Simulation summary

According to ωB97X-D3(BJ), gaseous HfCl4(SMe2)⁺ (doublet, cation of: tetrachloro(dimethyl sulfide)hafnium) has a largest Cl-Hf-S angle of 165 degrees.